Computed values

crystal & case & theory & remark & result \\
\hline
ZrF$_{4}$ in the amorphous phase & reaction Zr* + 4 F* + 3 HNMe2(g) → Zr vacancy + ZrF(NMe2)3(g) + 3 HF(g) at a top Zr atom (originally bonded to 6 F), 1.39 nm² cell & r²SCAN+rVV10 & this method missed its lab check on which materials etch; one site of one small amorphous model & overall reaction energy per atom removed 6.52 eV \\
bare monoclinic ZrO2(-111) & etch step ClF3(g) → ClF2 (on 1 O) + F (on 1 Zr) (ClF3 breaking its Cl-F bond), 1.33 nm² cell & rev-vdW-DF2//r²SCAN+rVV10 & not checked against measurements & reaction energy (from the separated reactants to the product) -1.53 eV; energy of the same dissociation (from the separated reactants to its lowest product found, which may be bonded otherwise than in the equation) -3.01 eV \\
2H-MoTe2 (P63/mmc) with Nb on 2% of the Mo sites (2.6×10²⁰ cm⁻³) & bulk layered crystal, periodic array of neutral dopants, at the undoped r2SCAN+rVV10 lattice, no spin-orbit coupling & TASK on r²SCAN+rVV10 geometries & the same calculation in HSE06 missed its lab check; the sampled k-points may miss some valleys & rise of the absorption edge 0.022 eV; optical effective mass of the holes 1.15 m_e; unscreened plasma energy 0.557 eV \\
AlN(10-10) terminated by Al–NH$_{2}$ and N–H groups (one per surface Al and N, respectively) & reaction N-AlMeCl* + H → N-AlMe* + HCl (ligand's removal by a hydrogen atom; following N-H* + AlMe2Cl → N-AlMeCl* + CH4; the grafted Al is bonded to one N and one NH2 of the surface), 0.93 nm² cell & RPBE//r²SCAN+rVV10 & not checked against measurements & adsorption energy before reaction (negative if bound) 0.00 eV; reaction energy (from the separated reactants to the separated products) 0.39 eV; reaction energy (from the separated reactants to the adsorbed products, before desorption) 1.05 eV \\